Calculations on interstitial C next to interstitial C in 4H-SiC (space group P63mc) (net spin 1 μB at charge +1 and 0 μB at charge 0) with DD-r2SCAN yield a mass-weighted displacement ΔQ between the charge states (+1/0) of 0.75 amu^½ Å and a largest displacement of an atom between the charge states (+1/0) of 0.08 Å.